When vacancy-compensated C-doped tetragonal ZrO₂ (P42/nmc), with C on 1.56% of anion sites and vacancies on 1.56% of O sites (unstrained Zr₃₂CO₆₂ supercell) is calculated with DFT-LDA (remark: the same calculation in r2SCAN+rVV10 missed its lab check), the energy relative to the polar o-phase (Pca2_1) is -14.8 meV per formula unit.
We ran HSE06 on r²SCAN+rVV10 geometries on Y,V co-doped antipolar orthorhombic Pbca ZrO₂ with 6.25% Y and 6.25% V on the cation sites (no applied stress, one SQS realization with cell contents Zr₂₈Y₂V₂O₆₄) (remark: not checked against measurements) and found that its energy relative to the polar o-phase (Pca2_1) is 28.1 meV per formula unit.
We ran HSE06 on r²SCAN+rVV10 geometries on (Y, V) co-doped monoclinic ZrO₂ (P21/c) with 3.12% Y and 3.12% V on the cation sites (no applied stress, one SQS realization with cell contents Zr₃₀YVO₆₄) (remark: not checked against measurements) and found that its energy relative to the polar o-phase (Pca2_1) is -52.3 meV per formula unit.
We ran DFT (PBEsol) on (Sr, Ta) co-doped monoclinic HfO₂ (P21/c) with 6.25% Sr and 12.5% Ta on the cation sites (no applied stress, one SQS realization with cell contents Hf₂₆Ta₄Sr₂O₆₄) (remark: not checked against measurements) and found that its energy relative to the polar o-phase (Pca2_1) is -69.1 meV per formula unit.
When Si,Ce co-doped antipolar orthorhombic Pbca Hf₀.₅Zr₀.₅O₂ with 3.12% Si and 3.12% Ce on the cation sites (no applied stress, one SQS realization with cell contents Hf₁₅Zr₁₅SiCeO₆₄) is calculated with DFT-LDA (remark: not checked against measurements), the energy relative to the polar o-phase (Pca2_1) is 3.1 meV per formula unit.
When N,F-codoped monoclinic ZrO₂ (P21/c) with N on 1.56% and F on 1.56% of anion sites (unstrained Zr₃₂O₆₂NF supercell) is calculated with DFT (r2SCAN) (remark: not checked against measurements), the energy relative to the polar o-phase (Pca2_1) is -52.4 meV per formula unit.
We ran DFT (PBEsol) on Sc,P co-doped antipolar orthorhombic Pbca HfO₂ with 6.25% Sc and 6.25% P on the cation sites (no applied stress, one SQS realization with cell contents Hf₂₈Sc₂P₂O₆₄) (remark: not checked against measurements) and found that its energy relative to the polar o-phase (Pca2_1) is 13.5 meV per formula unit.
We ran HSE06 on r²SCAN+rVV10 geometries on Al/V co-doped tetragonal HfO₂ (P42/nmc) with 6.25% Al and 6.25% V on the cation sites (no applied stress, one SQS realization with cell contents Hf₂₈Al₂V₂O₆₄) (remark: the same calculation in r2SCAN+rVV10 missed its lab check; the tetragonal cell is distorted, and is tetragonal only on average) and found that its energy relative to the polar o-phase (Pca2_1) is -24.5 meV per formula unit.
We ran HSE06 on r²SCAN+rVV10 geometries on antipolar orthorhombic (Pbca) Hf0.25Zr0.75O2 with La on 12.5% of the cation sites and compensating vacancies on 3.12% of the O sites (stress-free, one quasi-random Zr21Hf7La4O62 cell) (remark: not checked against measurements; the polar phase is strongly distorted) and found that its energy relative to the polar o-phase (Pca2_1) is 7.8 meV per formula unit.
We ran DFT-LDA on Mg,W co-doped antipolar orthorhombic Pbca ZrO₂ with 3.12% Mg and 3.12% W on the cation sites (no applied stress, one SQS realization with cell contents Zr₃₀MgWO₆₄) (remark: not checked against measurements) and found that its energy relative to the polar o-phase (Pca2_1) is -13.7 meV per formula unit.
We ran DFT (r2SCAN) on monoclinic (P21/c) Hf₀.₅Zr₀.₅O₂ where La occupies 6.25% of the cation sites and Cl occupies 3.12% of the anion sites (no applied stress, one SQS realization with cell contents Hf₁₅Zr₁₅La₂O₆₂Cl₂) (remark: not checked against measurements) and found that its energy relative to the polar o-phase (Pca2_1) is -49.4 meV per formula unit.
We ran DFT (r2SCAN) on La/P co-doped tetragonal HfO₂ (P42/nmc) with 6.25% La and 6.25% P on the cation sites (no applied stress, one SQS realization with cell contents Hf₂₈La₂P₂O₆₄) (remark: the same calculation in r2SCAN+rVV10 missed its lab check; the polar phase is strongly distorted; the tetragonal cell is distorted, and is tetragonal only on average) and found that its energy relative to the polar o-phase (Pca2_1) is -79.2 meV per formula unit.
We ran DFT (r2SCAN) on (Sc,V)-codoped HfO₂ in the non-polar Pbcn phase, with Sc on 3.12% and V on 3.12% of cation sites (no applied stress, one SQS realization with cell contents Hf₃₀ScVO₆₄) (remark: not checked against measurements) and found that its energy relative to the polar o-phase (Pca2_1) is 6.6 meV per formula unit.
We ran HSE06 on r²SCAN+rVV10 geometries on monoclinic (P21/c) HfO2 with Ba on 3.12% of the cation sites and Nb on 6.25% of the cation sites (stress-free, one quasi-random Hf29Nb2BaO64 cell) (remark: not checked against measurements) and found that its energy relative to the polar o-phase (Pca2_1) is -58.5 meV per formula unit.
We ran DFT (r2SCAN) on antipolar orthorhombic (Pbca) ZrO2 with Zn on 6.25% of the cation sites and Mo on 6.25% of the cation sites (stress-free, one quasi-random Zr28Zn2Mo2O64 cell) (remark: not checked against measurements) and found that its energy relative to the polar o-phase (Pca2_1) is 1.6 meV per formula unit.
We ran HSE06 on r²SCAN+rVV10 geometries on antipolar orthorhombic (Pbca) ZrO2 with Y on 6.25% of the cation sites and W on 3.12% of the cation sites (stress-free, one quasi-random Zr29Y2WO64 cell) (remark: not checked against measurements) and found that its energy relative to the polar o-phase (Pca2_1) is -7.4 meV per formula unit.
When non-polar orthorhombic (Pbcn) HfO2 with Sr on 6.25% of the cation sites and compensating vacancies on 3.12% of the O sites, with the dopants filling adjacent cation planes in turn, normal to the polar phase's c axis (stress-free, Hf30Sr2O62 cell) is calculated with DFT (r2SCAN) (remark: not checked against measurements), the energy relative to the polar o-phase (Pca2_1) is 46.4 meV per formula unit.
We ran r²SCAN+rVV10 on P42/nmc-phase Hf₀.₅Zr₀.₅O₂ whose cation sites are 3.12% Y and whose anion sites are 1.56% F (no applied stress, one SQS realization with cell contents Zr₁₆Hf₁₅YO₆₃F) (remark: this method missed its lab check) and found that its energy relative to the polar o-phase (Pca2_1) is 52.3 meV per formula unit.
When monoclinic (P21/c) ZrO2 with Ca on 3.12% of the cation sites and W on 3.12% of the cation sites (stress-free, one quasi-random Zr30CaWO64 cell) is calculated with r²SCAN+rVV10 (remark: not checked against measurements), the energy relative to the polar o-phase (Pca2_1) is -29.4 meV per formula unit.
When P21/c ZrO₂ with 6.25% of the cations replaced by Tb, charge-balanced by O vacancies at 1.56% site concentration (no applied stress, one SQS realization with cell contents Zr₃₀Tb₂O₆₃) is calculated with DFT (r2SCAN) (remark: not checked against measurements), the energy relative to the polar o-phase (Pca2_1) is -40.2 meV per formula unit.
We ran r²SCAN+rVV10 on Sr/W co-doped tetragonal Hf₀.₅Zr₀.₅O₂ (P42/nmc) with 3.12% Sr and 3.12% W on the cation sites (no applied stress, one SQS realization with cell contents Hf₁₅Zr₁₅SrWO₆₄) (remark: this method missed its lab check) and found that its energy relative to the polar o-phase (Pca2_1) is 30.8 meV per formula unit.
We ran DFT (r2SCAN) on tetragonal Hf₀.₅Zr₀.₅O₂ in P42/nmc with Si at 3.12% of the cation sites and uncompensated O vacancies at 3.12% of the O sites (no applied stress, one SQS realization with cell contents Zr₁₆Hf₁₅SiO₆₂) (remark: the same calculation in r2SCAN+rVV10 missed its lab check; the tetragonal cell has distorted in this method) and found that its energy relative to the polar o-phase (Pca2_1) is 19.4 meV per formula unit.
We ran DFT (PBEsol) on antipolar orthorhombic (Pbca) Hf₀.₅Zr₀.₅O₂ doped with 6.25 cat.% Pr, charge-compensated by oxygen vacancies on 1.56% of the O sites (no applied stress, one SQS realization with cell contents Hf₁₅Zr₁₅Pr₂O₆₃) (remark: not checked against measurements) and found that its energy relative to the polar o-phase (Pca2_1) is -8.0 meV per formula unit.
We ran HSE06 on r²SCAN+rVV10 geometries on P21/c Hf₀.₂₅Zr₀.₇₅O₂ with 6.25% of the cations replaced by Ba, charge-balanced by O vacancies at 3.12% site concentration (no applied stress, one SQS realization with cell contents Zr₂₃Hf₇Ba₂O₆₂) (remark: not checked against measurements) and found that its energy relative to the polar o-phase (Pca2_1) is -34.9 meV per formula unit.